DFT results

HISS gives the point defect P_O in GaInO4Zn [P2/m, No. 10] (ordered cations, at the O site with nearest neighbours 3 In + 1 Zn (d_avg = 2.12 Å), spin moment 1 μB in the +4 charge state and 0 μB in the +3 charge state) (remark: it has rearranged away from the named sites; one charge is never the lowest (negative U); an unsure charge correction) a configuration coordinate displacement ΔQ for the +4/+3 transition of 7.66 amu^½ Å and a largest single-atom relaxation between charge states +4 and +3 of 0.85 Å. HSE06-D3//r2SCAN+rVV10 gives TiCl4 adsorbed on fluorinated bixbyite Y2O3(111) with 3.1 bridging F per nm² (coverage 0.52 × 10¹⁴ cm⁻², molecular state) (remark: not checked against measurements; partly dissociated, with a bond stretched by over 18%; a bond of the surface opens) a binding energy to the surface (negative if bound) of -3.08 eV. r2SCAN on r2SCAN+rVV10 geometries gives pristine TiC(100) a WF of 4.4 eV. a mean-field microkinetic model on r2SCAN+rVV10//rev-vdW-DF2 (worse than guessing on published processes) predicts that thermal ALD of CoSi2 on Si-terminated CoSi2(111) from CoCp(CO)2, then SiH3N(CH3)2 (doses: 10 Pa for 2 s then 100 Pa for 10 s, with 5 s purges) (remark: this model missed its lab check; growth from the precursor alone may be false; the model has no sink for the precursor's carbon, so any that stays limits growth; no growth of CoSi2, with solid C favoured; that may be false, as this functional puts deposition too far uphill; not yet steady) has a net growth per cycle of cobalt at a deposition temperature of 200 °C of 0.00 atoms/nm² and a net growth per cycle of silicon at a deposition temperature of 200 °C of 0.00 atoms/nm². RPBE predicts that a single Cu adatom on Ta(110) with Ge in a quarter of its top layer (remark: not checked against measurements; the clean slab's structure differs between functionals; the added element's arrangement is assumed) has an Ed (hopping, easiest direction) of 0.327 eV and an exchange diffusion barrier with a surface atom of 0.414 eV. B2GP-PLYP-D3(BJ)//ωB97X-D3(BJ) predicts that the gas-phase dissociative electron attachment e⁻ + SeO2 → SeO + O⁻ (remark: not checked against measurements) has a thermodynamic threshold (T = 0 K) of 2.71 eV. r2SCAN+rVV10 predicts that the reaction O-H* + (O)2Zr(C5H5)(NMe2)* → (O)3Zr(C5H5)* + HNMe2 (later ligand exchange; following O-H* + ZrCp(NMe2)3 → O-Zr(C5H5)(NMe2)2* + HNMe2 and then O-H* + O-Zr(C5H5)(NMe2)2* → (O)2Zr(C5H5)(NMe2)* + HNMe2; the grafted Zr is bonded to two O of the surface) on amorphous SiO2 with a surface OH concentration of 4.1 per nm² (1.45 nm² slab cell) (remark: this method missed its lab check on barriers; may be largely strain; one patch of a glass that a learned potential made) has a ΔE‡ of 0.19 eV, an Eb,rev referenced to the adsorbed products of 0.57 eV and an overall kinetic barrier for reaction and desorption (largest cumulative climb between any state and a later one) of 0.63 eV. B2GP-PLYP-D3(BJ)//ωB97X-D3(BJ) gives gaseous GeHCl2 (name: dichlorogermyl radical) (remark: not checked against measurements) a vertical ionization energy of 9.24 eV, a first adiabatic ionization energy of 8.15 eV, a vertical first electron affinity of 2.08 eV, an adiabatic electron affinity EA_ad of 2.97 eV and a first VDE of the corresponding monoanion of 3.58 eV.